Computed values

Within r2SCAN+rVV10, against HSE06's band edges, interstitial H in PbThTe3 [Pnma] is found to have a donor level below the CBM of 1.39 eV, a Hi acceptor level above the VBM of 0.35 eV and a distance of the deepest charge transition level from the closer band edge of 0.35 eV.
Within r2SCAN+rVV10, against HSE06's band edges, interstitial H in RbGeBr3 [Cc] is found to have a donor level below the CBM of 1.79 eV, a Hi acceptor level above the VBM of 0.22 eV and a distance of the deepest charge transition level from the closer band edge of 0.22 eV.
Interstitial H in stibnite-type BiSbSe3 was studied in r2SCAN+rVV10, against HSE06's band edges, where its donor level below the CBM equals 0.29 eV, its Hi acceptor level above the VBM equals 1.06 eV and its distance of the deepest charge transition level from the closer band edge equals 0.29 eV.
Interstitial H in CuGeI3 [P-3m1] was studied in r2SCAN+rVV10, against HSE06's band edges, where its donor level below the CBM equals 1.66 eV, its Hi acceptor level above the VBM equals 1.20 eV and its distance of the deepest charge transition level from the closer band edge equals 1.13 eV.